We ran HSE12s on Ru3WNb2Ti2 (I4mm, No. 107) (remark: doubtful: it includes the strain energy of another functional's geometry) and found that its energy relative to the P4mm order with 17% unlike pairs is -24.91 meV/atom.